ScSbS3 (P21/m)
functional: r2SCAN and r2SCAN+rVV10
max. polar LO freq.: 357 1/cm